Calculated properties

DFT-HSE06 run on Pd₂Pt₃, (110) surface slab, about 8 Å thick ({100} on the underlying cubic axes), with Cu for the outermost Pd finished: DOS within ~0.2 eV of E_F = 0.826 states/eV per atom
r2SCAN+SOC run on B₄Ir₄La (001) (space group P4₂/n), 7.9 Å film finished: DOS within ~0.2 eV of E_F = 0.365 states/eV per atom
DFT-r2SCAN run on Nb₂Ta₈Zr, (001) surface slab, about 7 Å thick (on the ordered crystal's own axes) finished: DOS within ~0.2 eV of E_F = 1.030 states/eV per atom
MS1 run on AsCuFSr (100) (space group P4/nmm), 10.2 Å film finished: DOS within ~0.2 eV of E_F = 0.265 states/eV per atom
DFT-HSE06 run on AuHf₄N₂Zn (112̄0) (space group P6̄m2), 6.4 Å film finished: DOS within ~0.2 eV of E_F = 0.474 states/eV per atom
DFT-PBEsol run on Au₂MgSn (110) (space group Fm3̄m), 4.8 Å film finished: DOS within ~0.2 eV of E_F = 0.370 states/eV per atom
DFT-PBEsol run on IrZn8, (100) film, about 8 Å thick ({110} on the underlying cubic axes), with Cd for the outermost Zn (remark: doubtful) finished: DOS within ~0.2 eV of E_F = 0.344 states/eV per atom
TASK run on P₄SY₅ (100) (space group I4/m), 8.8 Å film finished: DOS within ~0.2 eV of E_F = 0.207 states/eV per atom
DFT-PBEsol run on Sc4FeGa, (010) film, about 12 Å thick (on the ordered crystal's own axes), with Mg for the outermost Sc finished: DOS within ~0.2 eV of E_F = 1.090 states/eV per atom
r2SCAN+SOC run on C₄MoTaZr₂ (space group R3m) finished: DOS within ~0.2 eV of E_F = 0.317 states/eV per atom
DFT-r2SCAN run on CaSc4Ga5 (space group P4/mmm), (110) surface, 4.8 Å film finished: DOS within ~0.2 eV of E_F = 0.594 states/eV per atom
DFT-r2SCAN run on Hf₃RuZn₂ (110) (space group P4/mmm), 4.6 Å film finished: DOS within ~0.2 eV of E_F = 1.409 states/eV per atom